purple plague (AuAl2) in Fm-3m by DFT-r2SCAN -> calculated density 7.70 g/cm3, energy relative to the most stable decomposition products -181 meV atom⁻¹, E_coh 4.01 eV/atom, N(EF) 0.29 per eV per atom; vs measured: density 7.71 g/cm³ (fcc, X-ray density from lattice constant)
tetragonal Mg3Pd4Si in I4/mmm, tetragonal by r²SCAN+rVV10 -> calculated density 7.34 g/cm3, energy relative to the most stable decomposition products 18 meV atom⁻¹, E_coh 4.18 eV/atom, N(EF) 0.39 per eV per atom